First-principles data

At the r2SCAN level, Cu3AuSn4Sb4 (P-43m) shows an alloy formation enthalpy from the F-43m parent compounds AuSnSb and CuSnSb of 8.190 meV per atom. At the HSE06 level, MoWSe2Te2 (P-6m2) shows a calculated smallest direct gap of 0.960 eV and a hole conductivity effective mass (directional harmonic mean) of 0.919 m_e. According to PBEsol, BaY (P-3m1) has a mean atomic volume of 40 A^3/atom. At the HSEsol level, ordered Mg0.75Zn0.25ZrRh (I4mm) shows a near-Fermi-level density of states (DOS, window half-width ≈ 0.4 eV) of 0.426 states/eV per atom and an alloy formation enthalpy from the P4/nmm parent compounds MgZrRh and ZnZrRh of 1.181 meV per atom. According to PBEsol, Cs4AuCuAs2 (C2/m) has a lowest Γ-point phonon frequency excluding acoustic modes (imaginary reported as negative) of 35.63 1/cm. At the PBEsol level, Zn3CdGa2P2N8 (P1) shows an ε_s of 11. According to rev-vdW-DF2, LuOI (lutetium oxyiodide) (P4/nmm) (lattice fixed to that of LaOI) has a calculated smallest direct gap of 2.862 eV. According to PBEsol, BeZnPb2P2As2 (P1) has a near-Fermi-level density of states (DOS, window half-width ≈ 0.4 eV) of 0.095 states/eV per atom.